Simulation summary

When CeNiIrH2 (space group P63/mmc, #194) is calculated with r2SCAN, the binding energy averaged over all H atoms in the crystal is 0.51 eV per atom, the relative volume increase over the lattice with all hydrogen extracted is 10.7 %, the energy above the convex hull of competing phases for the host emptied of all hydrogen is 109 meV atom⁻¹, the energy above the convex hull with all hydrogen removed is 109 meV atom⁻¹ and the average H binding energy is 0.51 eV.